Simulation summary

| Crystal | Symmetry | Case | Theory | Remark | Result |
|---|---|---|---|---|---|
| AlCu2Ag | P4mm | neutral Ag antisite on the Cu site (AgCu) (8-fold site), 32-atom cell, from the pure elements | PBEsol+D3(BJ) | doubtful: it includes the strain energy of another functional's geometry | formation enthalpy 0.2 eV |
| (0001)-oriented D019 Ir3W surface | P6_3/mmc | 6.6 Å film | r²SCAN | - | surface energy 2.7 J m-2 |
| AgF | P63/mmc | (10-10) surface, 7.9 Å film | GGA-PBEsol | - | WF 5.6 eV |
| Ba2Mg4In3Ga | C222 | Sn substituting for In (5-fold site), 1 in 9 | HSE | - | density of states within about 0.4 eV of the Fermi energy 0.474 states/eV per atom |
| ZnFe8 | I4/mmm | neutral B interstitial defect (B_i), 27-atom cell, Zn-rich | BEEF-vdW | doubtful: it includes the strain energy of another functional's geometry | formation enthalpy 1.4 eV |
| α-Sn | Fd-3m | substitutional Al impurity (AlSn), 6.25% Al | rev-vdW-DF2 | - | density of states within about 0.4 eV of the Fermi energy 0.207 states/eV per atom |
| Sn2Mg2Ca2Ba | R-3m | - | r²SCAN | - | density of states within about 0.2 eV of the Fermi energy 0.201 states/eV per atom |
| W5Nb2 | R-3m | - | GGA-PBEsol | - | bulk modulus K 280 GPa |
| GaMn | R-3m | - | r²SCAN+rVV10 | - | density of states within about 0.4 eV of the Fermi energy 0.583 states/eV per atom; degree of spin polarisation around E_F -36.16 %; maximum spin magnetic moment on a single atom 3.364 Bohr magnetons |
| YbLaH2O4 | Pm | - | PBE0 | doubtful: it includes the strain energy of another functional's geometry | mixing energy relative to YbHO2 and LaHO2 in the P21/m structure 31.04 meV per atom |
| LaLi3At6 | C2 | neutral Li vacancy defect (VLi) (site 1 of 3), 30-atom cell, from the pure elements | PET-MAD-S 1.6 (machine-learned potential) | - | formation enthalpy 2.8 eV |
| Nb3TaN4 | Imm2 | - | PET-OMAD-S (machine-learned potential) | - | bulk modulus K 301 GPa |